Simulation summary

r2SCAN+rVV10 run on bare Mo(110) surface, band of the umbrella of CH3 bonded to C (mixed with the antisymmetric deformation of CH3 bonded to C; the lower in wavenumber of 2 such; 2 modes per cell) at the reacting site after the step ZnEt2 → ZnEt* + Et*, cell covering 1.1 square nanometres (remark: such values missed their lab check in r2SCAN+rVV10; the product may have lower forms) finished: harmonic freq. (intensity-weighted avg.) = 1396 1/cm
r2SCAN ΔSCF on r2SCAN+rVV10 geometries run on Ir(111), with a quarter layer of O in fcc hollows (2×2), N atom (bonded to H, and to 3 Ir of the surface) of intact adsorbed NH, coverage 0.98 per nm² finished: N 1s core-level binding energy relative to EF (calibrated against one experimental peak) = 398.02 eV